Computed values

Calculations on an N atom (bonded to 2 C and W, and to Al of the surface) of intact adsorbed W(NtBu)2(NMe2)2 on amorphous Al2O3 surface at a coverage of 7.2 OH per nm² (θ = 0.45 nm⁻²) with HSE06 ΔSCF on r2SCAN+rVV10 geometries (remark: its lab check passed, but had no case like this; one small patch, and a learned potential made the glass; the surface is metastable, as it has a lower form; at best metastable, as a reacted form is lower) yield a N 1s core ionization energy (relative to the vacuum level of the surface with no adsorbate, calibrated using one experimental peak) of 403.65 eV.
Calculations on an N atom (in C12H31MoN4; bonded to H, 2 C and Mo; donating an H bond to O) of reacted Mo(NtBu)2(NMe2)2 (turned into C12H31MoN4 (with H from the slab, on O)) on OH/H-terminated Si(100)-(2×1) (one of each per dimer, all OH on the same side of the dimer row) (θ = 0.42 nm⁻²) with r2SCAN ΔSCF on r2SCAN+rVV10 geometries (remark: its lab check passed, but had no case like this; the surface is metastable, as it has a lower form; other products may be lower) yield a N 1s core ionization energy (relative to the vacuum level of the surface with no adsorbate, calibrated using one experimental peak) of 404.39 eV.
With r2SCAN ΔSCF on r2SCAN+rVV10 geometries, we obtain for an N atom (bonded to 2 C and Hf; one of 2 alike) of intact adsorbed HfCp(NMe2)3 on fluorinated (-111) surface of monoclinic HfO2 with 18.3 F atoms per nm² (θ = 0.76 nm⁻²) (remark: its lab check passed, but had no case like this; the surface is metastable, as it has a lower form; a bond of the surface opens) a N 1s core ionization energy (relative to the vacuum level of the surface with no adsorbate, calibrated using one experimental peak) of 404.19 eV.
With PBEsol ΔSCF on r2SCAN+rVV10 geometries, we obtain for a surface N atom (bonded to H and Si, and to Si of the adsorbate; accepting an H bond from N, donating an H bond to N; level with the adsorbate-free surface's top heavy atom) beside the adsorbed product of the step N-SiH2(NHtBu)* + NH2 → N-SiH(NH2)(NHtBu)* + H (earlier: SiH2(NHtBu)2 binds at N-H and loses NHtBu as tBuNH2) on β-Si3N4(0001) with 6.0 NH2 and 6.0 NH per nm² (coverage 0.67 per nm²) (remark: its lab check passed, but had no case like this; the product may have lower forms) a N 1s core ionization energy (relative to the vacuum level of the surface with no adsorbate, calibrated using one experimental peak) of 401.28 eV and a N 1s binding energy shift relative to the substrate peak of 0.73 eV.
With RPBE ΔSCF on r2SCAN+rVV10 geometries, we obtain for a surface N atom (bonded to 3 Ti, and to Ti of the adsorbate; 0.1 Å above the adsorbate-free surface's top heavy atom) beside the adsorbed product of the step N-TiCl3* + H → N-TiCl2* + HCl (earlier: TiCl4 binds at N-H and loses Cl as HCl) on TiN(111), with a full layer of NH in the places of the next N (coverage 1.08 per nm²) (remark: its lab check passed, but had no case like this; an idealized termination; the product may have lower forms) a N 1s binding energy (referenced to the Fermi level, calibrated to one measured line) of 396.35 eV and a N 1s binding energy shift relative to the substrate peak of -0.86 eV.
With r2SCAN ΔSCF on r2SCAN+rVV10 geometries, we obtain for an N atom (bonded to 2 C and Zr; one of 2 alike) of intact adsorbed Zr(NMe2)4 on clean (-111)-oriented monoclinic ZrO2 surface (θ = 0.75 nm⁻²) (remark: its lab check passed, but had no case like this; at best metastable, as a reacted form is lower) a N 1s core ionization energy (relative to the vacuum level of the surface with no adsorbate, calibrated using one experimental peak) of 402.30 eV.
Calculations on an N atom (bonded to 2 C and Si, and to Si of the surface) of intact adsorbed SiMe3(NMe2) on bare Si0.5Ge0.5(100) in the p(2×2) buckled-dimer reconstruction (θ = 0.82 nm⁻²) with PBEsol ΔSCF on r2SCAN+rVV10 geometries (remark: its lab check passed, but had no case like this; one random arrangement of the alloy) yield a N 1s core ionization energy (relative to the vacuum level of the surface with no adsorbate, calibrated using one experimental peak) of 405.31 eV.
With RPBE ΔSCF on r2SCAN+rVV10 geometries, we obtain for an N atom (bonded to 2 Si and 2 Ti of the surface) of reacted Co(CO)3(NO) (split into C3CoO3 (on Si and Ti), N (on Si and Ti) and O (on Si and Ti)) on bare (001) surface of C54-TiSi2 (θ = 0.64 nm⁻²) (remark: its lab check passed, but had no case like this; the thin slab distorts; the surface is metastable, as it has a lower form; other products may be lower) a N 1s binding energy (referenced to the Fermi level, calibrated to one measured line) of 396.84 eV.